First-principles data

Compound, Symmetry, Functional, Result
AuScS₂, "R3m, rhombohedral", r2SCAN, number of 5d electrons per gold atom in filled states 9.7; VBM-referenced center of mass of the occupied Au 5d partial DOS -2.95 eV; number of 3d electrons per scandium atom in filled states 1.7; number of 3p electrons per sulfur atom in filled states 4.8; VBM-referenced center of mass of the occupied S 3p partial DOS -3.19 eV
BaSr3Pt, Cmc21, r²SCAN+rVV10, number of 5p electrons per barium atom in filled states 6.0; barycentre of the filled part of the Ba 5p band referenced to the Fermi energy -14.55 eV; number of 5d electrons per platinum atom in filled states 9.6; barycentre of the filled part of the Pt 5d band referenced to the Fermi energy -3.17 eV
LaCeBeN3, P21/m, r2SCAN, number of 5d electrons per lanthanum atom in filled states 1.4; VBM-referenced center of mass of the occupied La 5d partial DOS -2.19 eV; number of 4f electrons per lanthanum atom in filled states 0.2; VBM-referenced center of mass of the occupied La 4f partial DOS -1.34 eV; number of 5d electrons per cerium atom in filled states 1.7; VBM-referenced center of mass of the occupied Ce 5d partial DOS -2.25 eV
SrAgSi₃, "I4mm, tetragonal", r2SCAN, number of 4d electrons per silver atom in filled states 9.7; barycentre of the filled part of the Ag 4d band referenced to the Fermi energy -5.92 eV; number of 3p electrons per silicon atom in filled states 3.0; barycentre of the filled part of the Si 3p band referenced to the Fermi energy -3.69 eV
SrHfO₃, "P4mm, tetragonal", r2SCAN, number of 5d electrons per hafnium atom in filled states 1.8; VBM-referenced center of mass of the occupied Hf 5d partial DOS -3.00 eV; number of 2p electrons per oxygen atom in filled states 5.1; VBM-referenced center of mass of the occupied O 2p partial DOS -1.90 eV
Cs₂RbAuF₆, "Fm-3m, cubic", r2SCAN, number of 2p electrons per fluorine atom in filled states 5.7; VBM-referenced center of mass of the occupied F 2p partial DOS -3.08 eV
Ba₃BiRu₂O₉, "C2/c, monoclinic", r2SCAN, number of 5p electrons per barium atom in filled states 5.9; VBM-referenced center of mass of the occupied Ba 5p partial DOS -12.15 eV; number of 6s electrons per bismuth atom in filled states 1.7; VBM-referenced center of mass of the occupied Bi 6s partial DOS -8.49 eV; number of 6p electrons per bismuth atom in filled states 1.2; VBM-referenced center of mass of the occupied Bi 6p partial DOS -5.33 eV
TlGeClF₆, "P1, triclinic", r2SCAN, number of 6s electrons per thallium atom in filled states 0.8; VBM-referenced center of mass of the occupied Tl 6s partial DOS -5.23 eV; number of 6p electrons per thallium atom in filled states 0.6; VBM-referenced center of mass of the occupied Tl 6p partial DOS -3.07 eV; number of 4s electrons per germanium atom in filled states 0.5; VBM-referenced center of mass of the occupied Ge 4s partial DOS -7.33 eV
C₁₄H₂₄Cl₁₂MnN₈Nb₆, "Fm-3m, cubic", r²SCAN+rVV10, number of 3d electrons per manganese atom in filled states 5.2; VBM-referenced center of mass of the occupied Mn 3d partial DOS -1.72 eV; number of 4d electrons per niobium atom in filled states 3.7; VBM-referenced center of mass of the occupied Nb 4d partial DOS -3.26 eV; number of 2p electrons per carbon atom in filled states 2.8; VBM-referenced center of mass of the occupied C 2p partial DOS -5.99 eV
Mg₃In₆Ga₂, "I4/mmm, tetragonal", r2SCAN, number of 4p electrons per gallium atom in filled states 2.5; barycentre of the filled part of the Ga 4p band referenced to the Fermi energy -3.15 eV
ScCoIrAl, "F-43m, cubic", r2SCAN, number of 3p electrons per aluminum atom in filled states 2.4; barycentre of the filled part of the Al 3p band referenced to the Fermi energy -3.74 eV
Na₅V₇O₁₄, "P1, triclinic", r²SCAN+U, number of 3d electrons per vanadium atom in filled states 3.1; VBM-referenced center of mass of the occupied V 3d partial DOS -3.11 eV; number of 2p electrons per oxygen atom in filled states 5.0; VBM-referenced center of mass of the occupied O 2p partial DOS -4.48 eV
Ba₂Ag₆ZnSn, "R-3m, rhombohedral", r2SCAN, number of 5s electrons per tin atom in filled states 1.7; barycentre of the filled part of the Sn 5s band referenced to the Fermi energy -7.51 eV; number of 5p electrons per tin atom in filled states 3.7; barycentre of the filled part of the Sn 5p band referenced to the Fermi energy -2.36 eV
Bi2RuO6, P42/mnm, r2SCAN, number of 2p electrons per oxygen atom in filled states 4.9; barycentre of the filled part of the O 2p band referenced to the Fermi energy -3.66 eV
Li2CrO4, R-3, r2SCAN, number of 3d electrons per chromium atom in filled states 3.9; VBM-referenced center of mass of the occupied Cr 3d partial DOS -3.47 eV; number of 2p electrons per oxygen atom in filled states 4.8; VBM-referenced center of mass of the occupied O 2p partial DOS -1.83 eV
SrSn₄, "Cmcm, orthorhombic", r2SCAN, number of 5s electrons per tin atom in filled states 1.6; barycentre of the filled part of the Sn 5s band referenced to the Fermi energy -6.90 eV; number of 5p electrons per tin atom in filled states 2.7; barycentre of the filled part of the Sn 5p band referenced to the Fermi energy -2.75 eV
KAg₃Cd(CN)₆, "P312, trigonal", r2SCAN, number of 3p electrons per potassium atom in filled states 6.0; VBM-referenced center of mass of the occupied K 3p partial DOS -12.19 eV; number of 4d electrons per silver atom in filled states 9.7; VBM-referenced center of mass of the occupied Ag 4d partial DOS -2.87 eV; number of 4d electrons per cadmium atom in filled states 9.9; VBM-referenced center of mass of the occupied Cd 4d partial DOS -6.87 eV
Rb2GeOSeS, C2/m, r²SCAN+rVV10, number of 4p electrons per rubidium atom in filled states 6.0; VBM-referenced center of mass of the occupied Rb 4p partial DOS -9.97 eV; number of 4s electrons per germanium atom in filled states 0.9; VBM-referenced center of mass of the occupied Ge 4s partial DOS -8.52 eV; number of 4p electrons per germanium atom in filled states 1.6; VBM-referenced center of mass of the occupied Ge 4p partial DOS -4.62 eV
VCr₃Al₂, "P4mm, tetragonal", r2SCAN, number of 3d electrons per vanadium atom in filled states 4.0; barycentre of the filled part of the V 3d band referenced to the Fermi energy -1.53 eV; number of 3d electrons per chromium atom in filled states 5.1; barycentre of the filled part of the Cr 3d band referenced to the Fermi energy -2.10 eV; number of 3p electrons per aluminum atom in filled states 2.4; barycentre of the filled part of the Al 3p band referenced to the Fermi energy -3.20 eV
Y₂PtSi₂, "P4/mbm, tetragonal", r2SCAN, number of 4d electrons per yttrium atom in filled states 2.3; barycentre of the filled part of the Y 4d band referenced to the Fermi energy -2.35 eV; number of 5d electrons per platinum atom in filled states 8.9; barycentre of the filled part of the Pt 5d band referenced to the Fermi energy -4.08 eV; number of 3p electrons per silicon atom in filled states 2.9; barycentre of the filled part of the Si 3p band referenced to the Fermi energy -3.43 eV
barite-type EuSO₄, -, r2SCAN, number of 5d electrons per europium atom in filled states 0.7; VBM-referenced center of mass of the occupied Eu 5d partial DOS -8.02 eV; number of 4f electrons per europium atom in filled states 7.0; VBM-referenced center of mass of the occupied Eu 4f partial DOS -0.05 eV; number of 3p electrons per sulfur atom in filled states 1.2; VBM-referenced center of mass of the occupied S 3p partial DOS -10.74 eV
Ba₂Au₅Sn₃, "Ibam, orthorhombic", r2SCAN, number of 5p electrons per tin atom in filled states 3.2; barycentre of the filled part of the Sn 5p band referenced to the Fermi energy -2.89 eV
Y₃AgZn₈, "R3m, rhombohedral", r2SCAN, number of 4d electrons per yttrium atom in filled states 2.8; barycentre of the filled part of the Y 4d band referenced to the Fermi energy -2.05 eV; number of 4d electrons per silver atom in filled states 9.8; barycentre of the filled part of the Ag 4d band referenced to the Fermi energy -5.07 eV; number of 3d electrons per zinc atom in filled states 10; barycentre of the filled part of the Zn 3d band referenced to the Fermi energy -7.53 eV
La₆Co₁₃In, "I4/mcm, tetragonal", r2SCAN, number of 5s electrons per indium atom in filled states 1.2; barycentre of the filled part of the In 5s band referenced to the Fermi energy -5.27 eV; number of 5p electrons per indium atom in filled states 2.3; barycentre of the filled part of the In 5p band referenced to the Fermi energy -1.02 eV